Calculated properties

GaN (P63mc, #186), beryllium interstitial at a perfect basal screw dislocation with b = 1/3⟨11-20⟩, Burgers vector 1/3⟨11-20⟩, line along ⟨11-20⟩, core structure: shuffle set, in the middle of a six-membered ring, one defect per 12.7 Å of line by r2SCAN (remark: this method missed its lab check in Si; the core shifts or is rebuilt, so it depends on the defects' spacing) -> binding energy to the dislocation (positive = attractive) at a Fermi level 0.16 eV above the VBM 2.24 eV, binding energy to the dislocation (positive = attractive) at a Fermi level 2.15 eV above the VBM 3.66 eV
unsupported 8-cation-layer (101) slab cleaved from ferroelectric o-ZrO2 (Pca21), polar axis c, with 3 HCl taken up on each face per 37 Å² cell by r2SCAN+rVV10 (remark: not checked against measurements; the bare film is only metastable; it may have no barrier to the lower form; sensitive to the arrangement of H; only metastable) -> change in ionization potential relative to the bare film (from the bulk VBM, averaged over both surfaces) 2.02 eV